{"compound": "hydroxylated m-HfO2(-111) with 2.3 terminal OH, 2.3 bridging OH and 2.3 H2O per nm²", "system": "C atom (bonded to 3 H and C; C-C 1.48 Å) of intact adsorbed acetylacetone (enol), coverage 0.76 per nm²", "method": "r2SCAN ΔSCF on r2SCAN+rVV10 geometries", "remark": "its lab check passed, but had no case like this; at best metastable, as a reacted form is lower", "C 1s binding energy (referenced to the vacuum level of the adsorbate-free surface, calibrated to one measured line) [eV]": 291.46}
{"compound": "a-SiO2 with 2.1 OSiMe3/nm² and 2.1 OH/nm²", "system": "C atom (in C2HF3O2; bonded to 2 O and C, and to C of the surface) of reacted CF3COOH (turned into C3H4F3O2 (with CH3 from the slab, on Si)), coverage 0.69 per nm²", "method": "HSE06 ΔSCF on r2SCAN+rVV10 geometries", "remark": "its lab check passed, but had no case like this; one small patch, and a learned potential made the glass; the surface is metastable, as it has a lower form; other products may be lower", "C 1s binding energy (referenced to the vacuum level of the adsorbate-free surface, calibrated to one measured line) [eV]": 293.62}
{"compound": "clean α-Al2O3(1-102)", "system": "C atom (in C3H9Si; bonded to 3 H and Si; one of 3 alike) of reacted SiMe3Cl (split into C3H9Si (on O) and Cl (on Al)), coverage 0.82 per nm²", "method": "PBEsol ΔSCF on r2SCAN+rVV10 geometries", "remark": "its lab check passed, but had no case like this; other products may be lower", "C 1s binding energy (referenced to the vacuum level of the adsorbate-free surface, calibrated to one measured line) [eV]": 289.57}
{"compound": "β-Si3N4(0001) (6.0 NH2/nm², 6.0 NH/nm²)", "system": "C atom (in a molecule with no bond to the surface; bonded to 2 C and 2 Co) of intact adsorbed dicobalt hexacarbonyl tert-butylacetylene, coverage 0.67 per nm²", "method": "PBEsol ΔSCF on r2SCAN+rVV10 geometries", "remark": "its lab check passed, but had no case like this; less sure, as electrons probably drifted into a level that the hole pulls down", "C 1s binding energy (referenced to the vacuum level of the adsorbate-free surface, calibrated to one measured line) [eV]": 289.54}